Computed values

| formula | space group | theory | square root of the per-axis mean-square displacement (MSD) of Al at 298 K [Å] | square root of the per-axis mean-square displacement (MSD) of As at 298 K [Å] | square root of the per-axis mean-square displacement (MSD) of O at 298 K [Å] |
|---|---|---|---|---|---|
| Al$_{4}$As$_{2}$O$_{9}$ | Pbam, orthorhombic | r2SCAN | 0.062 | 0.063 | 0.075 |